ilmenite-type MgSnO3 (R-3) by PET-MAD-S 1.6 (machine-learned potential) => volume 11.3 Å³/atom
Ir2Co3PtAl2 intermetallic (Pmmm), -1% (001) biaxial strain by HSE06 hybrid DFT => magnetic moment 0.88 μB/atom